Simulation summary

[r²SCAN on r²SCAN+rVV10 geometries] bare, unpassivated amorphous InGaZnO₄, surface O atom (bonded to 3 Zn, and to Ga of the adsorbate; 1.6 Å below the adsorbate-free surface's top heavy atom) beside intact adsorbed GaEt3, coverage 0.86 × 10¹⁴ cm⁻² (remark: one small patch, and a learned potential made the glass; partly dissociated, with a bond stretched by over 18%; at best metastable, as a reacted form is lower): Bader charge of O (ground state) = -1.28 e, Bader charge of O (with the core hole, counting its charge) = -0.81 e